AFQMC gives trigonal Sr2TeCl2 in P-3m1 a cohesive energy (E_coh) of 4.192 eV atom⁻¹.
AFQMC gives tetragonal Li2GeMoN4 in I-4 a cohesive energy (E_coh) of 4.608 eV atom⁻¹.
AFQMC gives tetragonal SrAl2S4 in I422 a cohesive energy (E_coh) of 4.707 eV atom⁻¹.
AFQMC gives rhombohedral H6S2IBr in R3m a cohesive energy (E_coh) of 2.486 eV atom⁻¹.
AFQMC predicts that rhombohedral MgCdO2 in R-3m has a cohesive energy (E_coh) of 4.143 eV atom⁻¹.
AFQMC gives Be2Si2P3Sb in C2 a cohesive energy (E_coh) of 4.031 eV atom⁻¹.
AFQMC gives monoclinic Ga2Al2NP3 in C2 a cohesive energy (E_coh) of 4.202 eV atom⁻¹.
AFQMC gives orthorhombic B3N2As in C222 a cohesive energy (E_coh) of 5.362 eV atom⁻¹.
AFQMC gives CdI2-type SiS2 in P-3m1 a cohesive energy (E_coh) of 4.268 eV atom⁻¹. In experiments on SiS2 (Ibam), the cohesive energy is 4.21 eV per atom (heats of formation).
AFQMC predicts that tetragonal Na2AgPO4 in I-42m has a cohesive energy (E_coh) of 4.437 eV atom⁻¹.
AFQMC gives CdSiP2 in I-42d a cohesive energy (E_coh) of 3.500 eV atom⁻¹.
AFQMC gives CaSe2 in C2/c a cohesive energy (E_coh) of 3.798 eV atom⁻¹.
AFQMC gives MgSiF6 in Fm-3m a cohesive energy (E_coh) of 5.048 eV atom⁻¹.
AFQMC gives AlGaN2 in P3m1 (1 + 1 superlattice) a cohesive energy (E_coh) of 5.221 eV atom⁻¹.
AFQMC predicts that monoclinic CsKH2S2 in Pm has a cohesive energy (E_coh) of 2.967 eV atom⁻¹.
AFQMC predicts that 2H-GaAs has a cohesive energy (E_coh) of 3.388 eV atom⁻¹. As measured, GaAs (F-43m) has a cohesive energy of 146 kcal/mol, or 3.17 eV per atom.